First-principles data

At the HSE06 + SOC level, the junction between InGaAs (31.25% In) and AlP on a (001) GaAs substrate shows an electron barrier from the first layer into the second of -0.0169 eV, a hole barrier from the first layer into the second of 1.02 eV, a calculated first layer's gap of 0.878 eV and a calculated second layer's gap of 1.89 eV.
At the a dielectric-dependent hybrid + SOC level, the junction between β-Al0.25In0.25Ga1.5O3 and β-Al0.25In0.5Ga1.25O3 on a (−201) β-Al0.25In0.5Ga1.25O3 substrate shows an electron barrier from the first layer into the second of 0.0178 eV, a calculated first layer's gap of 4.72 eV and a calculated second layer's gap of 4.55 eV.